Computed values

## rutile vanadium dioxide(001) slab [P42/mnm], 4.2 Å thick
PBEsol results
work function: 4.78 eV
experimental value: VO2 (P21/c): work function = 4.81 eV

## TiWGe [P-62m], (10-10) surface, 6.1 Å film
PBE results
work function: 4.25 eV